Within CAM-B3LYP, high-temperature germanium disulfide (at the r2SCAN+rVV10 geometry) is found to have a theoretical least direct gap of 6.33 eV.

phenakite-type FLiBe was studied in PBEsol, where its theoretical least direct gap equals 7.69 eV.

In experiments on CsHoZnTe3 (Cmcm), the band gap is 2.12 eV (approximate value). CsHoZnTe3 [Cmcm] (at the r2SCAN+rVV10 geometry) was studied in LC-ωPBE (remark: 4f levels left out), where its theoretical least direct gap equals 6.41 eV.

SrB4O7 [Pmn21] was studied in revPBE+D3, where its theoretical least direct gap equals 7.74 eV.

Experiment gives Mg2Ge (Fm-3m) a smallest direct gap of 1.6 eV (fluorite, Γ15 to Γ1 transition, from optical spectra). cubic magnesium germanide (with r2SCAN cell and atomic positions) was studied in PBE0, where its theoretical least direct gap equals 2.33 eV.

bismuth zinc oxyborate [Pba2] was studied in r2SCANh, where its theoretical least direct gap equals 3.88 eV.

γ-bismuth tungstate was studied in optB88-vdW, where its theoretical least direct gap equals 2.13 eV.

CsBi3Se5 [Pnma] (at the r2SCAN+rVV10 geometry) was studied in HSE06 with spin-orbit coupling, where its theoretical least direct gap equals 0.99 eV.

Li3NiCoMnO6 [C2] was studied in HSEsol, where its theoretical least direct gap equals 3.54 eV.

As measured, BiOI (P4/nmm) has a smallest direct gap of 1.94 eV (298 K, optical absorption). Within G0W0 from r2SCAN, plus r2SCAN's shift by spin-orbit coupling, matlockite-type bismuth oxyiodide (at the r2SCAN+rVV10 geometry) is found to have a theoretical least direct gap of 2.42 eV.

Within B3LYP, fayalite (iron orthosilicate) is found to have a theoretical least direct gap of 3.22 eV.

Within r2SCAN, zinc selenite [Pbca] is found to have a theoretical least direct gap of 4.68 eV.